DFT results

orthorhombic Ti4BeN2 (Cmcm) | r2SCAN meta-GGA | E_form: -1.28 eV atom⁻¹
P4O7Se (P-1) | r2SCAN+rVV10 | E_form: -1.68 eV atom⁻¹
tetragonal Ru4Pt3 (I4/mmm) | r2SCAN meta-GGA | E_form: -0.03 eV atom⁻¹
orthorhombic ordered Hf0.75Ti0.25N (Cmmm) | r2SCAN meta-GGA | E_form: -1.88 eV atom⁻¹
half-Heusler LiCdAs | r2SCAN meta-GGA | E_form: -0.59 eV atom⁻¹
Na3YBr6 (P21/c) | r2SCAN meta-GGA | E_form: -1.94 eV atom⁻¹
hexagonal Ba4Nb2O9 (P63/m) | r2SCAN meta-GGA | E_form: -3.15 eV atom⁻¹
triclinic CaFeO(AsO4) (P-1) | r2SCAN+U | E_form: -2.15 eV atom⁻¹